## NiSrTeO6 (P312)
DFT-LDA results
minimum optical phonon frequency ω_min at the Γ point (imaginary modes negative): 131.6 cm⁻¹